* GaH6Rb3 [Fm-3m]: r2SCAN meta-GGA electron effective mass 0.35 electron masses
* BiSbTe6Y2 [Pm]: WC (remark: doubtful) electron effective mass 0.51 electron masses